DFT results

Formula  Symmetry  Case  Theory  Remark  Vacuum work function [eV]
orthorhombic HfCo6Ga5(010) surface  No. 65  12.2 Å thick layer  HISS  doubtful  4.5